{"formula": "wurtzite InAs", "sg": "P63mc", "case": "interstitial In, in the growth that favours it most", "xc": "r2SCAN+rVV10 with HSE06 band edges", "remark": "further charges may be stable", "defect formation energy at the valence band maximum (q = +3) [eV]": 1.90, "defect formation energy at the valence band maximum (q = +2) [eV]": 1.30, "defect formation energy at the valence band maximum (q = +1) [eV]": 1.19, "defect formation energy at the valence band maximum (q = 0) [eV]": 1.66}
{"formula": "ScIn(BO3)2", "sg": "R-3, no. 148", "case": "vacant Sc site (Va_Sc), defect formation energy minimized over growth conditions", "xc": "r2SCAN with HSE06 band edges", "defect formation energy at the valence band maximum (q = +1) [eV]": 6.89, "defect formation energy at the valence band maximum (q = -2) [eV]": 10.27, "defect formation energy at the valence band maximum (q = -3) [eV]": 12.97}
{"formula": "Sc3GaO6", "sg": "R-3, no. 148", "case": "Cl atom occupying an O lattice site (Cl_O), 18f (0.03, 0.21, 0.4), growth conditions giving the lowest defect formation energy", "xc": "r2SCAN with HSE06 band edges", "defect formation energy at the valence band maximum (q = +1) [eV]": -1.36, "defect formation energy at the valence band maximum (q = -1) [eV]": 9.06}
{"formula": "CdI2-type HfS2", "case": "vacant Hf site (Va_Hf), defect formation energy minimized over growth conditions", "xc": "r2SCAN+rVV10 with HSE06 band edges", "defect formation energy at the valence band maximum (q = +2) [eV]": 2.61, "defect formation energy at the valence band maximum (q = +1) [eV]": 2.98, "defect formation energy at the valence band maximum (q = 0) [eV]": 3.09, "defect formation energy at the valence band maximum (q = -1) [eV]": 4.39, "defect formation energy at the valence band maximum (q = -2) [eV]": 5.28, "defect formation energy at the valence band maximum (q = -3) [eV]": 7.23}